* the aqueous cleavage of the Si-Si bond of Si(GeH3)(SiH3)(OH)-SiH3 (a cluster model of SiGe) by HF2⁻, 3 further explicit waters, etchant at 1 mol/L, associative path: ωB97M-V/C-PCM//B3LYP-D4 (remark: this method missed its lab check; no saddle was found, so a constrained structure stands in for it) Gibbs free energy of TS2 (Si–Si bond cleavage) relative to the separated reactants at 25 °C 70.0 kJ mol⁻¹
* an extra Pd atom in amorphous Ta4N5, relaxed from the largest voids, mean over sites: r2SCAN (remark: this method missed its lab check; a learned potential made the glass; other atoms move most in some hops; the glass settled further at some sites; single hops understate the barrier to diffusion) activation energy of the lowest-barrier elementary jump 1.47 eV, solution energy at the saddle point of the lowest-barrier hop, relative to bulk Pd 2.02 eV